Simulation summary

Calculations on a neutral vacancy on the Zn sublattice in Cs1 Sb2 Tl1 Zn2 in P$\bar{3}$m1 (vs. pure elements, 24 atoms/cell) with r2SCAN+rVV10 yield a defect formation energy of 1.44 eV.